First-principles data

compound & case & theory & remark & result \\
\hline
β-Ga$_{2}$O$_{3}$(010) slab with a fluorinated surface holding 11.6 F per nm² & ligand transfer F* + GaCl3 → Cl* + GaFCl2, which hands Cl to a top Ga atom (originally bonded to 3 F and 2 O), A = 1.37 nm² per surface cell & HSE06-D3(BJ)//r2SCAN+rVV10 & not checked against measurements; the ligand ends on another atom; the surface is metastable, as it has a lower form & reaction energy (from the most strongly bound state found to the separated products) 2.01 eV \\
reaction Pt(MeCp)(CH3)3* + O* → Pt(cyclo[C(CH2)CHCHCHCH])(CH3)3* + OH* on Pt(111) & - & harmonic transition-state theory on r2SCAN+rVV10//rev-vdW-DF2 & the same calculation in rev-vdW-DF2 missed its lab check on barriers & log10 of the forward rate constant in s⁻¹ (200 °C, per site at unit coverages) 5.5; log10 of the forward rate constant in s⁻¹ (300 °C, per site at unit coverages) 6.8; log10 of the forward rate constant in s⁻¹ (400 °C, per site at unit coverages) 7.6 \\